First-principles data

## Mg2CaP2 (space group P-3m1), -1.2% uniaxial strain along [0001]
r²SCAN results
remark: without LO-TO splitting
highest Γ-point phonon frequency: 329 1/cm

## alpha-Mg3Sb2, +1% uniaxial strain along [0001]
r²SCAN results
remark: without LO-TO splitting
highest Γ-point phonon frequency: 249 1/cm

## AlAgRbF6 (space group C2)
GGA-PBEsol results
remark: without LO-TO splitting
highest Γ-point phonon frequency: 603 1/cm

## In3AgSb2Te2 (space group P-4m2), +3% biaxial strain in the (001) plane
PET-OMAD-S+D3(BJ) (machine-learned potential) results
remark: without LO-TO splitting
highest Γ-point phonon frequency: 182 1/cm

## AlNiCrTi (space group F-43m)
MACE-MPA-0 (machine-learned potential) results
remark: without LO-TO splitting
highest Γ-point phonon frequency: 301 1/cm

## AlGaZn (space group F-43m)
DFT-LDA results
remark: without LO-TO splitting
highest Γ-point phonon frequency: 237 1/cm

## PtS (space group P4_2/m), -1.5% uniaxial strain along [110]
GFN1-xTB (tight binding) results
remark: without LO-TO splitting
highest Γ-point phonon frequency: 373 1/cm

## NaDyS2 (space group R-3m)
MACE-MPA-0 (machine-learned potential) results
remark: without LO-TO splitting
highest Γ-point phonon frequency: 262 1/cm

## B4N2PAs (space group P3m1), at 12 GPa
r²SCAN results
remark: without LO-TO splitting
highest Γ-point phonon frequency: 1034 1/cm

## IrPt (space group Pmma), on the lattice of CoPt
HSE results
remark: without LO-TO splitting
highest Γ-point phonon frequency: 208 1/cm

## MgBe3S2Te2 (space group R3m)
GGA-PBEsol results
remark: without LO-TO splitting
highest Γ-point phonon frequency: 615 1/cm

## BiAlSe (space group P2_1/m), +1.2% uniaxial strain along [010]
rVV10 results
remark: without LO-TO splitting
highest Γ-point phonon frequency: 362 1/cm